DFT results

Crystal  Space group  System  Theory  Remark  Result
TiTa3Co8  P-4m2  Zr substituting for Ta (Zr_Ta) (next to 12 Co and 4 Ta), 1 in every 6 substituted  r2SCAN+rVV10  -  density of states within about 0.4 eV of the Fermi level 1.087 states/eV per atom; spin polarisation near the Fermi level -0.24 %; net spin moment of the cell 21.07 μB; largest spin moment on one atom 1.480 μB
V5MoFe2  I4/mmm  -  hybrid DFT (HSE06)  -  density of states within about 0.4 eV of the Fermi level 0.404 states/eV per atom
Mg4MnNi7  Cmm2  dopants close together  MS1  -  density of states within about 0.4 eV of the Fermi level 0.771 states/eV per atom; largest spin moment on one atom 3.455 μB
Ta8VMo  Cm  -  hybrid DFT (HSE06)  -  density of states within about 0.4 eV of the Fermi level 0.987 states/eV per atom; energy of mixing from V9Mo and Ta9Mo in the C2/m structure 16.19 meV/atom
Ta4Nb3  R-3m  neutral Ta vacancy defect (Vac_Ta) (next to 4 Nb and 4 Ta), simulation box of 28 atoms  OFR2  -  density of states within about 0.4 eV of the Fermi level 1.258 states/eV per atom
LaPdAuIn  R3m  -  DFT (r2SCAN)  -  density of states within about 0.4 eV of the Fermi level 0.542 states/eV per atom
Ba3Pd7In2  C2/m  -  DFT (PBEsol)  doubtful: it relaxed to a cell whose proportions differ from the given one's by over 8%  density of states within about 0.4 eV of the Fermi level 0.440 states/eV per atom; shear modulus (Hill average) 32.56 GPa; Young's modulus (Hill average) 86.57 GPa; elastic constant C11 129.0 GPa; elastic constant C12 59.13 GPa; elastic constant C13 58.61 GPa
NiAu3  I4/mmm  -  DFT (PBEsol)  -  density of states within about 0.4 eV of the Fermi level 0.735 states/eV per atom